amorphous In-Ga-Zn oxide (In:Ga:Zn = 3:2:1), metal atom (of those within 4 Å) whose 1s level changes most at an O vacancy (charge +2) | HSE06 on r²SCAN geometries (remark: such values missed their lab check, which had only other elements; a learned potential made the glass) | mean absolute nuclear quadrupole coupling constant C_Q of indium-115 across 4 sites where that atom is indium: 291 MHz | lowest absolute value of C_Q(¹¹⁵In) across 4 sites occupied by indium: 202 MHz | maximum magnitude of the ¹¹⁵In quadrupolar coupling constant C_Q over 4 In sites: 352 MHz | 1σ spread in the magnitude of C_Q(¹¹⁵In) across 4 In sites: 67 MHz
non-crystalline In–Ga–Zn oxide with [In]:[Ga]:[Zn] = 5:1:6, metal with a share of the trapped electrons at an O vacancy (charge 0) | r2SCAN (remark: such values missed their lab check, which had only other elements; a learned potential made the glass; some sites may ionize in a larger cell; some sites include a lasting rearrangement of the glass) | mean absolute nuclear quadrupole coupling constant C_Q of indium-115 across 15 sites where that atom is indium: 243 MHz | lowest absolute value of C_Q(¹¹⁵In) across 15 sites occupied by indium: 79 MHz | maximum magnitude of the ¹¹⁵In quadrupolar coupling constant C_Q over 15 In sites: 351 MHz | 1σ spread in the magnitude of C_Q(¹¹⁵In) across 15 In sites: 74 MHz | ¹¹⁵In NMR quadrupolar coupling magnitude abs(C_Q), averaged over the 8 sites with 3 In–O bonds each: 246 MHz | ¹¹⁵In NMR quadrupolar coupling magnitude abs(C_Q), averaged over the 6 sites with 4 In–O bonds each: 237 MHz
non-crystalline In–Ga–Zn oxide with [In]:[Ga]:[Zn] = 4:2:3, nearest metal to an H on metal at an O vacancy holding two H (charge 0) | r2SCAN (remark: such values missed their lab check, which had only other elements; a learned potential made the glass) | mean absolute nuclear quadrupole coupling constant C_Q of indium-115 across 8 sites where that atom is indium: 219 MHz | lowest absolute value of C_Q(¹¹⁵In) across 8 sites occupied by indium: 76 MHz | maximum magnitude of the ¹¹⁵In quadrupolar coupling constant C_Q over 8 In sites: 305 MHz | 1σ spread in the magnitude of C_Q(¹¹⁵In) across 8 In sites: 80 MHz
non-crystalline In–Ga–Zn oxide with [In]:[Ga]:[Zn] = 2:2:1, nearest metal to an H on metal at interstitial H (charge -1) | HSE06 on r²SCAN geometries (remark: such values missed their lab check, which had only other elements; a learned potential made the glass; some sites aren't minima in HSE06; some sites include a lasting rearrangement of the glass; most sites probably have a lower form) | mean absolute nuclear quadrupole coupling constant C_Q of indium-115 across 15 sites where that atom is indium: 243 MHz | lowest absolute value of C_Q(¹¹⁵In) across 15 sites occupied by indium: 70 MHz | maximum magnitude of the ¹¹⁵In quadrupolar coupling constant C_Q over 15 In sites: 571 MHz | 1σ spread in the magnitude of C_Q(¹¹⁵In) across 15 In sites: 139 MHz | size of the quadrupole coupling C_Q of ¹¹⁵In (mean over the 5 sites where it's bonded to 4 O and 1 H): 267 MHz | size of the quadrupole coupling C_Q of ¹¹⁵In (mean over the 8 sites where it's bonded to 5 O and 1 H): 205 MHz